Computed values

crystal  system  functional  remark  Et − Ev (+1/-1), 4H-SiC [eV]
C at the Si site with added H near the interface between SiO2 and 4H-SiC(11-20)  interface 1, 0.9 Å inside the 4H-SiC  HISS  one site in one model; the same calculation in HSE06 missed its lab check  2.12